NbWRu6Si4 [I4/mmm] by SevenNet-l3i5 (machine-learned potential) -> transverse acoustic velocity v_T in polycrystalline form 2.430 km/s, Debye temperature from elastic constants 340.2 K
Hg3PbS2Te2 [Amm2, No. 38] by DFT-PBEsol -> transverse acoustic velocity v_T in polycrystalline form 1.301 km/s, Debye temperature from elastic constants 140.2 K
Ca5Se6Sr [C2/m, No. 12] by DFT-PBEsol -> transverse acoustic velocity v_T in polycrystalline form 2.875 km/s, Debye temperature from elastic constants 320.0 K
Mg4S3Te [Cm, No. 8] by DFT-PBEsol -> transverse acoustic velocity v_T in polycrystalline form 2.372 km/s, Debye temperature from elastic constants 272.3 K
TaMoRhPt [Pmmm] by DFT-PBEsol -> transverse acoustic velocity v_T in polycrystalline form 3.069 km/s, Debye temperature from elastic constants 412.1 K
Cu2GeS3TeZn [Cm, No. 8] by SevenNet-0 (machine-learned potential) -> transverse acoustic velocity v_T in polycrystalline form 1.841 km/s, Debye temperature from elastic constants 223.7 K
Hf3In2Ir6Mg [Immm, No. 71] by PET-OMat-S (machine-learned potential) -> transverse acoustic velocity v_T in polycrystalline form 2.369 km/s, Debye temperature from elastic constants 306.9 K
AsBePSn [I212121, No. 24] by DFT-PBEsol -> transverse acoustic velocity v_T in polycrystalline form 3.154 km/s, Debye temperature from elastic constants 378.9 K
VRuRhPt [Pmmm] by DFT-PBEsol -> transverse acoustic velocity v_T in polycrystalline form 3.688 km/s, Debye temperature from elastic constants 510.9 K
CdHgMgSe3 [Cm, No. 8] by DFT-PBEsol -> transverse acoustic velocity v_T in polycrystalline form 1.603 km/s, Debye temperature from elastic constants 177.7 K
As3B5PSb [R3m, No. 160] by DFT-PBEsol -> transverse acoustic velocity v_T in polycrystalline form 4.844 km/s, Debye temperature from elastic constants 658.1 K
Ga3Ir3Li2MgNi3 [Imm2, No. 44] by PET-OMat-S (machine-learned potential) -> transverse acoustic velocity v_T in polycrystalline form 2.487 km/s, Debye temperature from elastic constants 353.1 K